{"compound": "(-121) twin boundary in monoclinic ZrO2", "method": "r2SCAN", "remark": "a lower structure may exist", "shortest O-O distance [Å]": 2.34, "minimum O-Zr distance [Å]": 1.96, "shortest Zr-Zr distance [Å]": 2.99}
{"compound": "(331)/[1-10] symmetric tilt GB of rutile SnO2", "method": "r2SCAN", "remark": "a lower structure may exist", "shortest O-O distance [Å]": 2.54, "minimum O-Sn distance [Å]": 1.92, "shortest Sn-Sn distance [Å]": 3.09}